Simulation summary

silicon-I, (C$_{i}$ + Sb$_{Si}$) complex, charge +1 / r²SCAN (remark: such values missed their lab check; one k-point can split like atoms by about 0.3 eV; the frozen core may make Si's shifts 10 to 20% too large) / defect-induced change in the 2p binding energy of one silicon atom 4.1 Å from the center of the defect (initial-state model, relative to the perfect crystal): 0.73 eV / defect-induced change in the 2p binding energy of one silicon atom 4.2 Å from the center of the defect (initial-state model, relative to the perfect crystal): 0.35 eV / defect-induced change in the 2p binding energy of one silicon atom 4.3 Å from the center of the defect (initial-state model, relative to the perfect crystal): 0.36 eV / initial-state Si 2p BE shift vs. the perfect crystal (avg. of 2 atoms, 4.5 Å from defect center): 0.14 eV / initial-state Si 2p BE shift vs. the perfect crystal (avg. of 2 atoms, 4.8 Å from defect center): -0.01 eV / defect-induced change in the 2p binding energy of one silicon atom 5.9 Å from the center of the defect (initial-state model, relative to the perfect crystal): 0.37 eV
4H-silicon carbide, (V$_{C}$ + F$_{C}$) complex, 4H polytype, charge +3, on the C site with 4 Si at 1.89 Å and the C site with 4 Si at 1.88 to 1.90 Å / r²SCAN (remark: such values missed their lab check; the frozen core may make Si's shifts 10 to 20% too large) / defect-induced change in the 2p binding energy of one silicon atom 1.5 Å from the center of the defect (initial-state model, relative to the perfect crystal): 1.23 eV / defect-induced change in the 2p binding energy of one silicon atom 2.1 Å from the center of the defect (initial-state model, relative to the perfect crystal): 2.27 eV / initial-state Si 2p BE shift vs. the perfect crystal (avg. of 2 atoms, 2.4 Å from defect center): 1.69 eV / defect-induced change in the 2p binding energy of one silicon atom 3.2 Å from the center of the defect (initial-state model, relative to the perfect crystal): 2.07 eV / defect-induced change in the 2p binding energy of one silicon atom 3.3 Å from the center of the defect (initial-state model, relative to the perfect crystal): 2.02 eV / defect-induced change in the 2p binding energy of one silicon atom 3.5 Å from the center of the defect (initial-state model, relative to the perfect crystal): 0.61 eV
alpha-quartz silica (space group P3$_2$21, no. 154), (V$_{O}$ + Al$_{Si}$) complex, charge -1 / r²SCAN (remark: such values missed their lab check; the frozen core may make Si's shifts 10 to 20% too large) / defect-induced change in the 2p binding energy of one silicon atom 1.9 Å from the center of the defect (initial-state model, relative to the perfect crystal): -1.77 eV / defect-induced change in the 2p binding energy of one silicon atom 3.3 Å from the center of the defect (initial-state model, relative to the perfect crystal): -1.30 eV / initial-state Si 2p core-level binding-energy shift relative to the perfect crystal (single atom 3.5 Å from the defect center, lower value of the 2 inequivalent sites at that distance): -1.32 eV / initial-state ΔE$_B$(Si 2p) w.r.t. perfect crystal (one atom at r = 3.5 Å from defect center, higher-valued of 2 site types at this r): -1.20 eV / defect-induced change in the 2p binding energy of one silicon atom 3.8 Å from the center of the defect (initial-state model, relative to the perfect crystal): -0.83 eV
sinoite (disilicon dinitride oxide), V$_{O}$, charge 0 / r²SCAN (remark: such values missed their lab check; the frozen core may make Si's shifts 10 to 20% too large) / initial-state Si 2p BE shift vs. the perfect crystal (avg. of 2 atoms, 1.4 Å from defect center): 0.10 eV / initial-state Si 2p BE shift vs. the perfect crystal (avg. of 2 atoms, 3.4 Å from defect center): -0.03 eV / initial-state Si 2p BE shift vs. the perfect crystal (avg. of 2 atoms, 3.6 Å from defect center): 0.05 eV
zinc-blende SiGe, B$_{i}$, an ordered alloy, charge +1 / r²SCAN (remark: such values missed their lab check; one k-point can split like atoms by about 0.3 eV; the frozen core may make Si's shifts 10 to 20% too large) / defect-induced change in the 2p binding energy of one silicon atom 1.0 Å from the center of the defect (initial-state model, relative to the perfect crystal): 0.97 eV / initial-state Si 2p BE shift vs. the perfect crystal (avg. of 3 atoms, 3.2 Å from defect center): 0.49 eV / defect-induced change in the 2p binding energy of one silicon atom 4.1 Å from the center of the defect (initial-state model, relative to the perfect crystal): 0.31 eV / initial-state Si 2p BE shift vs. the perfect crystal (avg. of 3 atoms, 4.7 Å from defect center): 0.20 eV
beta-silicon nitride, (H$_{i}$ + C$_{N}$) complex, charge 0, on the N site with 3 Si at 1.73 to 1.74 Å / r²SCAN (remark: such values missed their lab check; the frozen core may make Si's shifts 10 to 20% too large) / defect-induced change in the 2p binding energy of one silicon atom 1.9 Å from the center of the defect (initial-state model, relative to the perfect crystal): -0.32 eV / initial-state Si 2p BE shift vs. the perfect crystal (avg. of 2 atoms, 2.0 Å from defect center): -0.36 eV / defect-induced change in the 2p binding energy of one silicon atom 2.9 Å from the center of the defect (initial-state model, relative to the perfect crystal): 0.04 eV